At the r2SCANh level, ordered AlP₀.₂Sb₀.₈ (space group I4̄) (at 1.5 GPa) shows a calculated smallest direct gap of 2.250 eV.

According to SevenNet-l3i5 (machine-learned potential), ordered Sn₀.₅Si₀.₅O₂ (space group F4̄3m) has a volume per atom of 22.8 Å³/atom.

At the DFT (r2SCAN) level, Hf₂CoNi₃Si₄ (space group Cm) shows a minimum first-shell distance around Ni of 2.225 Å and a largest Ni–ligand distance in the first coordination shell of 2.256 Å.

At the HSE03 level, Sc₂Mo₂BC₂ (space group P1) shows a calculated band gap Eg of 0.00 eV.

According to hybrid DFT (HSE06), cobalt metastannate (space group R3̄) (-1% uniaxial strain along [0001]) has a magnetic moment of 0.60 μ_B/atom.

At the DFT (PBEsol) level, MoCo₂Pt (space group I4/mmm) (at 2.5 GPa) shows a magnetic moment of 0.00 μ_B/atom.

According to DFT (PBEsol), a nanosheet of WSSe (remark: doubtful) has an electron affinity (EA) of 3.97 eV.

At the TASK level, ordered BaGeAs₀.₅P₁.₅ (space group C2) (+1.6% uniaxial strain along [001]) shows a calculated band gap Eg of 1.17 eV.